DFT results

HSE06 ΔSCF gives a Si atom (bonded to 1 H at 1.70 Å and 4 Si at 2.35 to 2.54 Å; bonded to the added H; 0.9 Å into the Si from the interface) at interstitial H (charge -1; 1.9 Å into the Si from the interface) in a stack of Si strained to the in-plane lattice of Si0.75Ge0.25(001) (remark: atoms' shifts narrowly missed their lab check; one small model of the interface; the frozen core made Si's shifts 12% too large in test molecules; includes this model's interface dipole) a core-level Si 2p binding-energy shift (relative to the mean line inside the Si0.75Ge0.25 without the defect) of -0.43 eV. LAK on r2SCAN geometries gives an O atom (bonded to 1 In, 1 Ga and 2 Zn at 1.83 to 2.36 Å) in a-InGaZnO (In:Ga:Zn = 1:3:6) (pristine structure from quench run 7) (remark: such values missed their lab check; a learned potential made the glass) a quadrupole coupling C_Q of ¹⁷O of -3.36 MHz. r2SCAN-D4/SMD//B3LYP-D4 gives the acid hydrolysis of the Si–Cl bond in Si(SiH3)3–Cl (a cluster model of halogen-etched silicon) by H3O⁺ in aqueous solution (no added explicit waters, c(etchant) = 1 mol dm⁻³, adduct-free direct pathway) (remark: this method missed its lab check; the change with temperature is unreliable; with so few waters the barrier may be far off) a log10 of the Eyring rate per bond in s⁻¹ (80 °C, 1 mol/L of etchant) of -15.4 and a log10 of the Eyring rate per bond in s⁻¹ (160 °C, 1 mol/L of etchant) of -11.2. TASK gives the As_Al substitutional defect near the Al2O3/In0.5Ga0.5As(001) interface (cation-terminated In0.5Ga0.5As face) (3.2 Å into the amorphous Al2O3 from interface 1, the upper cation-terminated (001) face of In0.5Ga0.5As against Al2O3, at a site bonded to 4 O) (remark: one site in one model; one charge is only metastable; not converged with the cell's size; the same calculation in HSE06 missed its lab check) a transition level above valence band of In0.5Ga0.5As (+2/0) of -0.25 eV and a transition level above valence band of In0.5Ga0.5As (+1/0) of -1.49 eV. r2SCAN-D4//ωB97X-D3(BJ) gives the gas-phase protolysis WH2Cp2 + HN(CH3)2 → WH(N(CH3)2)Cp2 + H2 (remark: the same calculation in ωB97M-V missed its lab check on transition metals' reaction enthalpies) a reaction enthalpy at 298 K of 31.5 kJ/mol. DFT-r2SCAN gives interstitial H near the interface of SiO2 on Si(111) (2.0 Å into the amorphous SiO2 from interface 1, bonded to 1 O at charge +1, bonded to 1 Si at charge -1) (remark: one site in one model; its rebonding leaves an atom further out short of a bond; the defect moves or rebonds away from this site; its depth differs with its charge; the same calculation in HSE06 missed its lab check) a transition level above valence band of Si (0/-1) of 0.75 eV. PBEsol (partly with r2SCAN force constants) + T-matrix predicts that Be on Mg's site in MgO (space group Fm-3m) (neutral, Be relaxed off the site) (remark: not checked against measurements) has a lowest resonant phonon-scattering frequency (sharp or broad, from the scattering phase shifts) of 6.5 THz. ωB97M-V//ωB97X-D3(BJ) predicts that the gas-phase dissociation Hf(NMe2)3(OiPr)⁺ → Hf(NMe2)2(OiPr) + NMe2⁺ (rearranged) (remark: not checked against measurements) has a dissociation energy at 0 K of 2.88 eV. r2SCAN+rVV10//rev-vdW-DF2 predicts that the reaction Rh(MeCp)(chd)* → Rh(cyclo[C(CH2)CHCHCHCH])(chd)* + H* on Rh(211) precovered with 7.9 NH per nm² (1.78 nm² cell, chd: 1,3-cyclohexadiene) (remark: the same calculation in rev-vdW-DF2 missed its lab check on clean surfaces' barriers; the slab's lower magnetic state isn't used; it binds differently on the clean surface) has an energy of the transition state less that on the clean surface, both relative to the gas of 3.48 eV. transition-state theory with Eckart tunneling on PW6B95-D3(BJ)//ωB97X-D3(BJ) gives the gas-phase reaction SiBr4 + CH3SH → SiBr3SCH3 + HBr (remark: the same calculation in ωB97M-V missed its lab check on rates; part of the path wasn't followed, so the barrier may be higher) a log10 of the rate constant in cm³ molecule⁻¹ s⁻¹ (100 °C, high-pressure limit) of -28.9, a log10 of the rate constant in cm³ molecule⁻¹ s⁻¹ (200 °C, high-pressure limit) of -25.8, a log10 of the rate constant in cm³ molecule⁻¹ s⁻¹ (300 °C, high-pressure limit) of -23.7 and a log10 of the rate constant in cm³ molecule⁻¹ s⁻¹ (400 °C, high-pressure limit) of -22.3. RPBE on r2SCAN geometries predicts that Ti at an interstitial site in Pd2Si (space group P-62m) (remark: not checked against measurements) has a solution energy (against bulk Ti) of 0.05 eV. optB88-vdW//rev-vdW-DF2 gives the reaction Ir(CH2CHCHCH2)Cp(g) + 4/3 O3(g) → Ir(s) + CpH(g) + 5/6 CH2CHCHCH2(g) + 2/3 CO2(g) + 4/3 O2(g) (remark: this method missed its lab check, putting depositions too far uphill) an electronic reaction energy of -5.26 eV, a reaction free energy with each gas at 1 bar (200 °C) of -6.48 eV, a reaction free energy with each gas at 1 bar (300 °C) of -6.73 eV and a reaction free energy with each gas at 1 bar (400 °C) of -6.97 eV. r2SCAN on HSE06 geometries predicts that Al on C's site next to Be on C's site in C (space group Fd-3m) (charge +1, spin 1, about C3v symmetry, nucleus: C with 4 C at 1.53 to 1.55 Å, 2.42 Å from the atom with the most spin, mean of 3 alike) (remark: in a test radical the isotropic part was over 25% off the all-electron value) has an isotropic ¹³C hyperfine coupling a of 7.15 MHz and an axial ¹³C hyperfine coupling b (A∥ = a + 2b) of 2.02 MHz. TASK predicts that N_O-F complex near the a-SiO2/a-InGaZnO4 interface (within non-crystalline InGaZnO4, 3.0 Å from interface no. 1) (remark: one site in one model; a metastable level in HSE06; its depth differs with its charge; the same calculation in HSE06 missed its lab check) has a transition level above valence band of amorphous InGaZnO4 (-1/-2) of 1.02 eV. PBEsol on r2SCAN geometries gives the recoil ejection of Zr from the surface of hydroxylated monoclinic-ZrO2(-111) slab with 4.5 nm⁻² bridging OH (PKA: Zr with 6 Zr–O bonds to the surface, depth from topmost atom: 2.05 Å, direction: outward normal, cell: 1.33 nm², temperature: 0 K) (remark: not checked against measurements; the free atom's calculated spin isn't the real one's) a frozen-atom removal energy (to take neutral Zr far away with every atom frozen) of 24.10 eV. PBEsol on r2SCAN+rVV10 geometries predicts that an unsupported (-111) nanosheet comprising 6 cationic layers of m-Hf0.5Zr0.5O2 (P21/c) (plane-by-plane Hf–Zr alternation, no passivation, Ca_Hf ×1 and V_O ×1 per 44 Å², dopants in the second cation plane) (remark: the same calculation in r2SCAN+rVV10 missed its lab check; includes a move of the O vacancy to the surface) has a segregation energy from the film's middle (negative if favorable) of -0.901 eV per Ca. r2SCAN+rVV10 gives a C atom (in C2H5; bonded to 2 H and C, and to Ga of the surface) of reacted GaEt3 (split into C4H10Ga (on As) and C2H5 (on Ga)) on GaAs(110) (clean surface) (coverage 0.74 × 10¹⁴ cm⁻²) (remark: other products may be lower) a bond length C-H of 1.09 Å, a bond length C-C of 1.52 Å, a bond length C-Ga (to the surface) of 1.98 Å and a height above the adsorbate-free surface's top heavy atom of 1.6 Å. HSE06 on r2SCAN geometries gives an O atom (bonded to 1 In, 1 Ga and 1 Zn; 2.79 Å from the defect) at an O vacancy holding two H (charge 0; as two H on metals; the missing O was bonded to 1 In and 2 Ga; nearest metals Ga at 2.0 Å, In at 2.1 Å, Ga at 2.5 Å, In at 3.0 Å and Ga at 3.4 Å) in a-InGaZnO (In:Ga:Zn = 2:3:1) (remark: such values missed their lab check; a learned potential made the glass) a quadrupole coupling C_Q of ¹⁷O of 5.13 MHz. DFT-r2SCAN gives an O atom (bonded to 2 In and 1 Ga; 2.74 Å from the defect) at an O vacancy holding two H (charge 0; as two H on metals; the missing O was bonded to 1 In and 2 Ga; nearest metals Ga at 1.9 Å, Ga at 2.0 Å, In at 2.5 Å, In at 3.1 Å and In at 3.3 Å) in non-crystalline In-Ga oxide of metal composition In:Ga = 2:1 (remark: such values missed their lab check; a learned potential made the glass) a quadrupole coupling C_Q of ¹⁷O of 5.31 MHz and a field-gradient asymmetry η of 0.75. DFT-PBEsol predicts that the band of the antisymmetric Mo-F stretch of F bonded to Mo (one mode per cell) at the reacting site after the step O-H* + O-MoF5* → (O)2MoF4* + HF (earlier: MoF6 binds at O-H and loses F as HF) on hydroxyl-terminated α-Al2O3(0001) (15.3 μ-OH/nm²) (A_cell = 1.4 nm²) (remark: such values missed their lab check in r2SCAN+rVV10; the product may have lower forms; less sure, as it couples to atoms that were held) has a harmonic wavenumber of 439 cm-1. r2SCAN ΔSCF on r2SCAN+rVV10 geometries gives an O atom (in CHO2; bonded to C, and to Si of the surface) of the adsorbed product of the step NH2* + HCOOH → O2CH* + NH3 on β-Si3N4(10-10) with 4.5 NH2 and 4.5 NH per nm² (coverage 0.76 per nm²) (remark: not checked against measurements; the product may have lower forms) a core-level O 1s binding-energy shift (relative to O bonded to C in gaseous HCOOH) of -1.66 eV, an initial-state part of the O 1s shift (relative to O bonded to C in gaseous HCOOH) of 0.18 eV and a final-state (screening) part of the O 1s shift (relative to O bonded to C in gaseous HCOOH) of -1.84 eV. DFT-r2SCAN gives AsIn (space group F-43m) (under (110)[001] shear, all other stress components relaxed) a lowest phonon frequency (over a small supercell's wavevectors without the translations, negative if imaginary, at 26.2% shear strain) of -0.17 THz. DFT-r2SCAN predicts that an O atom (bonded to 2 In and 1 Ga; 3.59 Å from the defect) at an O vacancy holding one H (charge -1; as H on metal; the missing O was bonded to 1 In and 2 Ga; nearest metals In at 1.8 Å, Ga at 2.0 Å, Ga at 2.2 Å, Ga at 3.3 Å and Ga at 3.5 Å) in non-crystalline In-Ga oxide of metal composition In:Ga = 1:5 (remark: such values missed their lab check; a learned potential made the glass; metals trap two of the electrons, and in HSE06 such forms are almost never as stable as charge +1) has a quadrupole coupling C_Q of ¹⁷O of 5.60 MHz and a field-gradient asymmetry η of 0.50. PBEsol on HSE06 geometries gives Si on Hf's site next to interstitial N in monoclinic HfO2 (space group P21/c) (charge +2, spin 1/2, about C1 symmetry, nucleus: Hf with 7 O at 1.99 to 2.26 Å, 3.2 Å from the atom with the most spin) a net spin on the atom (in its Voronoi cell) of 0.003 electrons.